Computed values

Q: What does r2SCAN on HSE06 geometries give for a Nb-on-Hf substitution paired with a Mg-on-Hf substitution (Nb_Hf–Mg_Hf) in m-HfO2 (charge 0, spin 1/2, about C1 symmetry, nucleus: Hf with 7 O at 2.06 to 2.23 Å, 2.23 Å from the atom with the most spin) (remark: this charge is never the stable one; the isotropic part lacks core polarization)?
A: The Hf-177 isotropic HFCC is -16.9 MHz and the ¹⁷⁷Hf dipolar HFC A_dip (A∥ = A_iso + 2A_dip) is -0.49 MHz.